| compound | symmetry | case | functional | remark | result |
|---|---|---|---|---|---|
| o-ZrO$_2$ (Pca2₁, polar) | - | (101) film, in-plane biaxial strain +1%, best (lowest) unconstrained path found for reversing P in 32 f.u. | r2SCAN+rVV10 | not checked against measurements; its saddle is one of uniform reversal | energy barrier to polarisation reversal, ΔE$_b$ 36.8 meV per formula unit |
| ditantalum nitride (Ta$_2$N) | P$\bar{3}$1m | platinum replacing tantalum | RPBE on r2SCAN geometries | not checked against measurements | dissolution energy of Pt with elemental bulk Pt and Ta as reference states 2.25 eV |
| beta-silicon nitride | - | mercury replacing silicon, charge +1, spin 3/2, about C1 symmetry, nucleus: N with 2 Si at 1.74 Å and 1 Hg at 2.13 Å, with the most spin | HSE | the ground state is unsure | isotropic hyperfine parameter A$_{iso}$ of ¹⁴N 11.2 MHz; ¹⁴N dipolar HFCC A$_{dip}$ (A∥ = A$_{iso}$ + 2A_dip) 11.6 MHz; C$_Q$(¹⁴N) 3.98 MHz; quadrupole asymmetry parameter 0.25; atomic spin population (Voronoi partitioning) 0.794 electrons; N$_s$↑ − N$_s$↓ in the atom's PAW sphere 0.022 electrons |
| Cl diffusion along the coincidence interface of Cu(111) with Ru(0001) | - | 13:12 coincidence cell, rotation angle 16.1°, Ru strained by -2.7% and -2.7% | r²SCAN | this method missed its lab check; an idealized interface | segregation energy, E$_{seg}$, with respect to the most stable bulk site in Cu (negative for attraction) -0.52 eV |
| cadmium telluride (CdTe) | - | nickel replacing cadmium, total magnetic moment 2 μB for q = 0 and 1 μB for q = -1 | HISS | such barriers missed their lab check, and real ones can be far lower | classical e⁻ capture barrier (CCD curve crossing, q$_{initial}$ = 0) 0.43 eV; Marcus barrier height for electron trapping at the defect with charge 0 0.38 eV; non-radiative hole-capture barrier by Marcus theory, starting from charge state -1 1.47 eV |
| clean AlAs(001)-c(4×4)β | - | reaction AsH3(g) → AsH2* + H* (dissociative adsorption) at the two atoms of one dimer (bare As and bare As), the dimer is the middle one of its block, 1.28 nm² cell | r2SCAN+rVV10 | not checked against measurements; other bonds change too | E(product) − E(separated reactants) 0.90 eV |
| 3C-silicon carbide | - | cobalt replacing silicon, 3C polytype, charge 0, spin 1/2, about Cs symmetry, nucleus: C with 3 Si at 1.87 to 1.90 Å and 1 Co at 1.93 Å, 1.93 Å from the atom with the most spin, mean of 2 alike | r2SCAN on HSE06 geometries | in a test radical the isotropic part was over 25% off the all-electron value | ¹³C Fermi contact term a -12.9 MHz; anisotropic ¹³C HFC A$_{aniso}$ (A∥ = A$_{iso}$ + 2A_aniso) -4.99 MHz |
| zinc-blende GaP | F-43m | Pd on Ga's site, charge -3, atom: Ga with 4 P at 2.30 to 2.38 Å, 3.8 Å from the defect | HSE06 ΔSCF on r2SCAN geometries | such values missed their lab check, which had only other elements; one k-point can split like atoms by about 0.3 eV | Ga 2p core-electron binding energy shift (ΔCEBE) relative to the pristine lattice -1.08 eV |
| clean Rh(111) | - | band of the antisymmetric deformation of CH3 bonded to Al and Rh (one mode per cell) at the reacting site after the step AlMe3 → AlMe2* + Me*, lateral cell size 1.0 nm² | r2SCAN+rVV10 | such values missed their lab check in r2SCAN+rVV10; the product may have lower forms | harmonic wavenumber 1397 cm⁻¹; ω$_{harm}$ (D in place of H) 1018 cm⁻¹ |
| δ-ZnCl2(100) | - | top Zn atom (originally bonded to 4 Cl) carrying 2 I (the surface has 2 Cl fewer), 1.82 nm² cell | r2SCAN+rVV10 | - | net Bader charge on the Zn atom 1.00 e; total net charge on the ligands (Bader) -0.76 e; Δz of the Zn atom (positive outward) 0.18 Å; shortest bond length between the Zn atom and the surface 2.28 Å; number of remaining Zn–surface bonds 2 |
| glassy La$_2$Hf$_2$O$_7$ | - | reaction Hf-O + H2 → Hf-H + H-O of one molecule with one Hf-O bond, at one 2.15 Å bond picked for a low transition state and for a low product, with the attacked Hf bonded to 6 O, and the leaving O to 2 Hf and 2 La at angles of 90°, 123° and 126° to the bond, in the product | r2SCAN+rVV10 | a learned potential made the glass; other bonds change too | Hf(attacked)–O(leaving) distance 3.86 Å; distance between the attacked Hf and the attacking H of the molecule 2.10 Å; distance between the molecule's attacking and transferred hydrogen atoms 2.39 Å; r(leaving O···transferred H) 1.00 Å |
| interstitial boron (B) at the coincident interface between Ti(0001) and tetragonal MoSi$_2$(110) | - | most strongly binding interstitial site, one solute atom every 0.71 nm², supercell of 4:9 surface cells, 0.1° in-plane rotation, 2.8% and 2.5% strain on the Ti side | r²SCAN | not checked against measurements; an idealized interface, with no sites tried inside the Ti; a lower, rearranged form isn't counted | segregation energy relative to an interstitial site in bulk MoSi$_2$ (negative = favourable) -2.16 eV |
| the reaction CH3CH(CH3)OH* → CH3C(CH3)OH* + H* on Mo(110) precovered with 5.3 Br per nm² | - | 1.12 nm² cell | harmonic transition-state theory on optB88-vdW//rev-vdW-DF2 | the same calculation in rev-vdW-DF2 missed its lab check on clean surfaces' barriers; the layer rearranges into a higher form than its reference, and a lower one may exist; may be too fast, as any rise to the separated fragments isn't counted | log10 k$_{fwd}$ (s⁻¹) at 200 °C -0.8; log10 k$_{fwd}$ (s⁻¹) at 300 °C 1.5; log10 k$_{fwd}$ (s⁻¹) at 400 °C 3.2; log10(reaction probability per collision from the gas) at 300 °C, site blocking by the layer ignored -8.6 |
| β-Ga2O3 | C2/m | N on O's site next to a vacancy of O, on the O site with 4 Ga neighbours at a mean 2.01 Å and the O site with 3 Ga neighbours at a mean 1.87 Å, net spin 1 μB at charge 0 and 0 μB at charge -1, in a metastable form at charge 0 | HSE | one charge is never the lowest (negative U); such energies were too low in their lab check | vertical emission energy for radiative electron capture at charge state 0 0.54 eV; vertical optical ionization energy, electron to the conduction band, initial charge state -1 3.13 eV |
| fluorinated α-Al$_2$O$_3$(0001) with 10.2 F/nm² | - | reaction Al* + 3 F* + 2 Hacnac(g) → Al vacancy + AlF(acnac)2(g) + 2 HF(g) (acnac = 4-iminopent-2-en-2-olate) at a top Al atom (originally bonded to 3 F and 3 O), reconstructed surface, 1.37 nm² cell | rev-vdW-DF2//r2SCAN+rVV10 | r2SCAN+rVV10 missed its lab check on which materials etch; the surface has many rebuilt forms, and lower ones may exist | overall reaction energy per removed atom 3.39 eV |
| niobium (Nb) | Im$\bar{3}$m | H_i-O_i defect pair, supercell of 108 sites, pair distance 4.08 Å, 1 shared host neighbour, H with 4 and O with 6 neighbouring Nb | RPBE on rescaled r2SCAN geometries | not checked against measurements | pair binding energy (positive when binding is favorable) 0.053 eV |
| α-tungsten monoboride | - | - | RPBE | not checked against measurements | λ$_e$-ph 0.478; transport e-ph coupling strength in the a direction, λ$_{tr}$,a 0.547; c-axis transport electron–phonon coupling constant 0.459; Allen-Dynes logarithmic average phonon frequency 23.0 meV |
| monoclinic hafnium oxide | P2$_1$/c | pair made of magnesium replacing hafnium and tin replacing hafnium, charge -2, atom: Mg with 7 O at 2.01 to 2.51 Å, part of the defect | r2SCAN ΔSCF | such values missed their lab check, which had only other elements; the frozen core may make Mg's shifts 10 to 20% too large | Mg 2p core-level shift with respect to Mg_Hf in the -2 charge state 0.01 eV; initial-state term of ΔE$_B$(Mg 2p) (reference: Mg on the Hf site, defect charge -2) 0.02 eV; final-state relaxation contribution to the Mg 2p BE shift (reference: Mg on the Hf sublattice at charge -2) -0.01 eV |
| A-lanthanum oxide | - | pair made of zirconium replacing lanthanum and a hydrogen interstitial defect, q = -2 | r²SCAN | such values missed their lab check, which had only other elements | initial-state La 3d BE shift vs. pristine bulk (one atom, 2.2 Å from defect center) -0.25 eV; initial-state La 3d BE shift vs. pristine bulk (one atom, 2.4 Å from defect center) 0.00 eV; initial-state La 3d BE shift vs. pristine bulk (one atom, 2.5 Å from defect center) -0.01 eV; initial-state La 3d core-level shift (CLS) in binding energy vs. pristine bulk, mean over 2 atoms 4.5 Å from the defect centre -0.33 eV; initial-state La 3d core-level shift (CLS) in binding energy vs. pristine bulk, mean over 2 atoms 4.6 Å from the defect centre -0.30 eV; initial-state La 3d BE shift vs. pristine bulk (one atom, 4.8 Å from defect center) -0.14 eV |
| clean Ru(0001) | - | band of the symmetric C-H stretch of CH2 bonded to C and three Ru (one mode per cell) at the reacting site after the step ZnEt2 → ZnEt* + Et*, lateral cell size 1.0 nm² | rev-vdW-DF2 | the product may have lower forms | bond length averaged over the stretching bonds 1.164 Å |
| amorphous Ga-Zn oxide (Ga:Zn = 2:1) | - | Ga atom (bonded to 5 O at 1.88 to 2.21 Å), defect-free, quenched sample 4 | HSE06 on r2SCAN geometries | such values missed their lab check; a learned potential made the glass | ⁷¹Ga quadrupolar coupling constant C_Q -13.0 MHz |
| transition state of the gas-phase protolysis Pt(CH3)3Cp + N2H4 → Pt(NH2NH)(CH3)2Cp + CH4 | - | S = 0 pathway | ωB97X-D3(BJ) | - | r(H–C) for the bond being formed 1.40 Å; Mayer bond order of the forming H-C bond 0.49 |
| hydrogen-free silicon oxycarbide glass with 9 atomic percent carbon (simulated as Si$_{42}$C$_{10}$O$_{64}$) | - | reaction Si-C + CH3OH → Si-OCH3 + H-C of one molecule with one Si-C bond, r(Si–C) = 1.97 Å, one bond chosen for a low product energy, attacked SiO_3C_1, leaving CSi_4, angles to the bond 100°, 110°, 111° | r2SCAN+rVV10 | the glass is a bond-switching model; other bonds change too | ZPE(pre-reaction complex) − ZPE(free molecule) − ZPE(empty glass) 0.07 eV |
| aqueous scission of the Si-Si bond in Si(OH)-Si by HF$_2$⁻ together with NH$_4$⁺ at the corner of a 10-atom silicon cage terminated with H, a cluster model of Si (111) | - | with 3 extra water molecules treated explicitly, 1 mol L⁻¹ preassembled etchant, via an associative pathway | LC-ωPBE-D3(BJ)/SMD//B3LYP-D4 | this method missed its lab check | Gibbs free energy of the reactant complex relative to the separated reactants at 25 °C 15.0 kJ mol⁻¹; Gibbs energy of activation Δ‡G for TS1 measured from the isolated reactants (formation of the Si-F bond, 25 °C) 60.6 kJ mol⁻¹; ΔG for forming the first intermediate, an adduct, from the separate reactants at 25 °C 53.5 kJ mol⁻¹; free energy of intermediate 2, with the bond cleaved and a new group on the centre, relative to the isolated reactants at 25 °C 75.1 kJ mol⁻¹; Gibbs free energy of TS3 (2 H transfers) relative to the separated reactants at 25 °C 95.0 kJ mol⁻¹; relative Gibbs energy of the post-reaction complex (25 °C, separated reactants as zero) -50.8 kJ mol⁻¹ |